First-principles data

the reaction AlH3(N(CH3)3)* → AlH2(N(CH3)3)* + H* on Al-terminated Al3Ti(110) precovered with 7.1 CH3 per nm² (1.4 nm² cell) was studied in harmonic transition-state theory on r2SCAN+rVV10//rev-vdW-DF2 (remark: the same calculation in rev-vdW-DF2 missed its lab check on clean surfaces' barriers; an adsorbed state may be short-lived; the layer has a lower arrangement that the search missed; the layer rearranges into a higher form than its reference, and a lower one may exist; the search may have missed a lower arrangement of the layer; the layer is metastable; may be too fast, as any rise to the separated fragments isn't counted), where its 200 °C forward rate constant, log10(k/s⁻¹) equals 9.3, its 300 °C forward rate constant, log10(k/s⁻¹) equals 9.9 and its 400 °C forward rate constant, log10(k/s⁻¹) equals 10.4.

Within DD-PBE0 on HSE06 geometries, an As-on-Ga substitution (As_Ga) in zincblende GaP in #216 (charge -1, spin 1/2, about C3v symmetry, nucleus: P with 4 Ga at 2.36 Å, 5.91 Å from the atom with the most spin, mean of 6 alike) (remark: a mean over unlike nuclei or directions; the isotropic part lacks core polarization) is found to have a ³¹P Fermi contact hyperfine constant of 21.3 MHz and a ³¹P dipolar HFC A_dip (A∥ = A_iso + 2A_dip) of 1.33 MHz.

Within r2SCAN, an O atom (bonded to 2 Ga and 1 Zn; 3.71 Å from the defect) at interstitial H (charge -1; as H on metal; nearest metals In at 1.7 Å, Zn at 2.7 Å, Zn at 2.9 Å, Ga at 3.3 Å and Ga at 3.8 Å) in amorphous In-Ga-Zn-O (In:Ga:Zn = 2:3:1) (remark: such values missed their lab check; a learned potential made the glass; usually not the lowest form at this charge; includes a lasting rearrangement of the glass; the sign means little, as η is near 1) is found to have a ¹⁷O NMR quadrupolar coupling parameter C_Q of 5.37 MHz and an electric-field-gradient (EFG) asymmetry η of 0.93.

Within r2SCAN, RuO2 in #136 (rutile-type structure, in tension along [100], other stresses relaxed) (remark: run without spin, though a magnetic state lies lower at the highest stress) is found to have a lateral strain in the [010] direction at 15% elongation of -10.9 %.

Within DD-PBE0 on HSE06 geometries, Cl on O's site next to interstitial O in alpha-Al2O3 in R-3c (charge 0, spin 1/2, about C1 symmetry, nucleus: Cl with 4 Al at 2.16 to 2.31 Å, part of the defect, 3.12 Å from the atom with the most spin) (remark: this charge is never the stable one; the isotropic part lacks core polarization) is found to have a ³⁵Cl isotropic hyperfine coupling constant of -3.06 MHz and a b(³⁵Cl) (with A∥ = a + 2b) of 0.14 MHz.

Within ωB97M-V/SMD//B3LYP-D4, the second transition state in the aqueous cleavage of the Ti-O bond of Ti(OH)3-OSi(OH)3 (a cluster model of a silicate of Ti) by HF2⁻ (3 further explicit waters, etchant at 1 mol/L, a path on which the metal first binds the new group; at this point: Ti-F forms) is found to have a Wiberg bond order of the Ti–F bond being formed of 0.07.

the TiN(100) surface with one Ti atom 4.2 Å below it replaced by Hf was studied in BEEF-vdW on rescaled rev-vdW-DF2 geometries (remark: the same calculation in rev-vdW-DF2 missed its lab check on pure metals), where its formation energy of substitutional Hf on the Ti site (referenced to the elemental solids) equals 0.21 eV.

Within r2SCAN, an O atom (bonded to 2 In and 1 Zn; 2.90 Å from the defect) at an O vacancy with one H 2.5 Å away (charge -1; as H on metal; the missing O was bonded to 2 In and 2 Zn; the metals nearest to the vacant site are In at 1.7 Å, Zn at 1.8 Å, In at 2.1 Å, Zn at 2.3 Å and Ga at 3.4 Å) in low-density a-InGaZnO4 (ρ = 5.24 g/cm³) (remark: such values missed their lab check; a learned potential made the glass; it may ionize in a larger cell; metals trap two of the electrons, and in HSE06 such forms are almost never as stable as charge +1) is found to have a ¹⁷O NMR quadrupolar coupling parameter C_Q of 5.84 MHz and an electric-field-gradient (EFG) asymmetry η of 0.04.